When the reaction 1/2 Br2(g) → Br(surface) on Br-adsorbed Si(100) (θ = 13.5 Br/nm², clean starting surface: p(2×2), buckled dimers) (cell area 1.18 nm²) is calculated with HSE06//r²SCAN+rVV10 (remark: r2SCAN+rVV10 missed its lab check on metals; a rebuilt layer, which a real surface needn't reach), the mean ΔE$_{rxn}$ from zero up to this coverage is -1.51 eV and the coverage-averaged reaction energy, 10.2 nm⁻² → this coverage is -0.99 eV.